Simulation summary

crystal, space group, method, formation energy [eV per atom]
GaMoO3 (gallium molybdenum oxide), "P63/mmc, #194", r2SCAN+U, -2.06
CsGaBr4, Pna21, r2SCAN meta-GGA, -1.43